Simulation summary

At the r2SCAN+rVV10 level, the etch step (*O)2SiF2 + Cl2(g) → (*O)SiClF2 + *OCl (Cl2 breaking the Si-O back bond; once the site has reacted with 1 HF) on OH-terminated amorphous SiO$_{2}$ (4.1 OH nm⁻²) (Si site with initial bond lengths Si-F 1.57, 1.58 Å and Si-O 1.60, 1.61 Å, breaking the 1.60 Å bond, 1.45 nm² cell) (remark: one patch of a glass that a learned potential made; one site of one small amorphous model; the surface is metastable, as it has a lower form) shows a position of the slab's highest filled level prior to reaction, with the vacuum level set to zero of -8.03 eV, a vacuum-referenced lowest unoccupied eigenvalue of the slab prior to the step of -1.70 eV and a shift in the cell's outward dipole moment in the adsorbed-product state, referenced to the surface before the step of -0.07 e Å.